Calculated properties

Within MACE-MPA-0 (machine-learned potential), ZrScAl6 (Fm-3m) is found to have a formation energy of -0.46 eV per atom.
A (11-20) slab of PbSnTe2 (R3m) (film thickness 8.8 Å) was studied in PET-OMat-S (machine-learned potential), where its surface energy equals 0.23 J/m².
The neutral Tl_{Sm} defect in SmTlS2 (R-3m) (supercell size: 28 atoms) was studied in PBEsol, where its mean outward shift of the defect site's first shell of neighbours equals -0.010 Å and its largest shift of a host atom equals 0.061 Å.
The Cd_{Al} defect (site 2 of 4) in ScIn3Al4N8 (P3m1) (25% Cd doping) was studied in HSE06, where its calculated gap between filled and empty levels equals 0.000 eV, its net spin moment of the cell equals 0.997 μB and its largest spin moment on one atom equals 0.687 μB.